Calculated properties

compound, space group, method, density [g/cm^3], mean NN distance [angstrom], cell parameter a [angstrom], unit cell dimension c [angstrom], average Mo-site bond length (6 nearest neighbors) [angstrom]
W₃MoS₂Se₆, "P3m1, no. 156", PBE+D3(BJ), 8.555, 2.491, 3.245, 25.22, 2.520